r2SCAN+rVV10 predicts that SrC3 (space group Immm, #71) has a net spin moment of 0.00 μB/atom.
r2SCAN+U+rVV10 gives MoV2O7 (space group P-1, #2) a cell volume per atom of 12.2 Å3/atom.